First-principles data

Ca3Ni4Si4N3 [I4/mmm] | r2SCAN | formation energy -0.94 eV per atom
Sr16LaSc7W8O48 [P-1] | r2SCAN+U (remark: the magnetic order is undecided) | net magnetic moment 0.10 μB per atom
Na3AlSe3 [P2_1/c] | r2SCAN+rVV10 | theoretical band gap 3.16 eV
BeGeP2 [I-42d], (001) slab | r2SCAN | surface energy 1.25 J/m²
Li2MnZrO4 [I-4m2] | r2SCAN+U | volume 10.5 Å³ per atom
Bi3ScS6 [R-3], vanadium atom occupying a scandium lattice site | the study of a defect (r2SCAN, against HSE06's band edges) | defect's formation energy in mid-gap, under the growth that favours it 0.17 eV
MoAl2 [Fddd], (011) slab | r2SCAN | surface energy 1.87 J/m²
Sr16Mn8O29 [P1] | r2SCAN+U | net magnetic moment 0.00 μB per atom
Fe3Co4Si [I4/mmm], (116) slab | r2SCAN | surface energy 2.68 J/m²
ZnNiGeO4 [Imma] | r2SCAN+U | shear modulus 84 GPa | Young's modulus 221 GPa
barium hexathiodiphosphate(IV) [P2_1/c] | r2SCAN+rVV10 | net magnetic moment 0.00 μB per atom
ZrVAl [Amm2] | r2SCAN | density 5.31 g/cm³ | energy above competing phases 61 meV/atom | cohesive energy 4.97 eV/atom | states at Fermi level 0.73 per eV per atom
Pd2Sb [I4/mmm] | r2SCAN | density 10.69 g/cm³ | energy above competing phases 74 meV/atom | cohesive energy 3.95 eV/atom | states at Fermi level 0.37 per eV per atom [experiment: Pd2Sb (naldrettite, Cmc21): density 10.694 g/cm³ (calculated from X-ray cell)]
Sr2Cu2ZrS5 [C2/m] | r2SCAN | formation energy -1.65 eV per atom
manganese metatitanate [R3c], elements: metals | r2SCAN+U | energy of the cheapest swap of two unlike atoms 0.63 eV
Bi8In3Nb4WO28 [P1] | r2SCAN | theoretical band gap 0.20 eV
Zr2CuGa3 [Cm], (010) surface | r2SCAN+rVV10 | work function 4.45 eV
SrAg2Bi2 [P4/nmm] | r2SCAN+rVV10 | volume 27.8 Å³ per atom
HoTe3 [Cmcm] | r2SCAN+D4 | shear modulus 23 GPa | Young's modulus 59 GPa
TaMnPt6 [P4/mmm], (001) surface | r2SCAN | surface energy 2.10 J/m²
Sc2MoO6 [P4_2/mnm], (110) slab | HSE06, as a correction to r2SCAN | ionisation energy by HSE06 7.97 eV | electron affinity by HSE06 4.89 eV
Ga15BN16 [Im-3m], (310) surface | r2SCAN | surface energy 0.70 J/m²
Rh18Zn10GeB8 [P4/mbm] | r2SCAN | density 9.87 g/cm³ | energy above competing phases 10 meV/atom | cohesive energy 4.97 eV/atom | states at Fermi level 0.25 per eV per atom
PdB12S11O54 [P1] | r2SCAN+rVV10 | density 2.91 g/cm³ | energy above competing phases 58 meV/atom | cohesive energy 5.11 eV/atom
ordered In0.5Al0.5N [Pmc2_1] | r2SCAN | formation energy -0.83 eV per atom
MgCrN2 [R-3m] | r2SCAN+rVV10 | density 4.75 g/cm³ | energy above competing phases 13 meV/atom | cohesive energy 4.70 eV/atom | states at Fermi level 0.25 per eV per atom
CaNbN2 [R-3m], (10-14) slab | r2SCAN | adsorption energy of whole NH3 in r2SCAN -0.61 eV
KPt2Se3 [R-3m] | r2SCAN+rVV10 | formation energy -0.71 eV per atom
Zr15N16 [P-1], interstitial O | r2SCAN | binding energy of one added O atom 1.08 eV | volume that one added O atom takes up 12.0 Å³ | change of the cell's net moment with one O atom added 0.00 μB
AgCdGaSe3 [Cm], (51-2) slab | r2SCAN | surface energy 0.34 J/m²
Ta5N6 [P6_3/mcm], (10-12) slab | r2SCAN | work function 3.36 eV
Ba8AgZn7(CO3)8F16 [P-6] | HSE06 | theoretical band gap 2.26 eV